LiMg8Cu8Sn4Ge4 (F-43m)
functional: r2SCAN+rVV10
shear modulus: 40 GPa
Young's modulus: 102 GPa